When W2Mo4C5Si (#156) is calculated with DFT-PBEsol, the bulk resistivity at room temperature is 24.1 uOhm cm. We ran DFT-r2SCAN on V2GaC (#160) (in the unit cell of Ta2GaC) and found that its bulk resistivity at room temperature is 50.1 uOhm cm. We ran DFT-PBEsol on Sr2Zn3Ge (#166) and found that its bulk resistivity at room temperature is 36.5 uOhm cm. We ran DFT-PBEsol on ScNiAl (#189) and found that its bulk resistivity at room temperature is 34.7 uOhm cm.